DFT results

* Sn4Se3Te, sheet, +1.5% biaxial strain in its plane: HSE calculated smallest direct gap 1.586 eV, hole mass (harmonic mean over directions) 0.234 m_e